Q: What does MS-B86bl give for Cr3NiP4 [Pm]?
A: The magnetic moment is 0.28 μB/atom.